Y₆Ag₅Sb (yttrium silver antimonide) (Immm, #71)
functional: r2SCAN
N(EF) including spin-orbit coupling: 0.69 per eV per atom

Hf₃PdC (hafnium palladium carbide) (Cmcm, #63)
functional: r2SCAN
N(EF) including spin-orbit coupling: 0.55 per eV per atom

Ti3Pd4Au (Pmma)
functional: r2SCAN
N(EF) including spin-orbit coupling: 0.63 per eV per atom

Ni5Sb2 (C2/m)
functional: r2SCAN
N(EF) including spin-orbit coupling: 0.73 per eV per atom

ScPtAl₄Ge₂ (scandium platinum aluminum germanide) (R3̄m, #166)
functional: r2SCAN
N(EF) including spin-orbit coupling: 0.20 per eV per atom

Pd-Pt-Zn compound Pd₄PtZn₃ (Pmmm, #47)
functional: r2SCAN
N(EF) including spin-orbit coupling: 0.33 per eV per atom

Nb-Co-Ni-Pt compound NbCoNiPt (Pmmm, #47)
functional: r2SCAN
N(EF) including spin-orbit coupling: 0.30 per eV per atom
spin-orbit-corrected cohesive energy E_coh: 5.50 eV atom⁻¹

BiNTe₂Th (P4/nmm, #129)
functional: r2SCAN+rVV10
N(EF) including spin-orbit coupling: 0.05 per eV per atom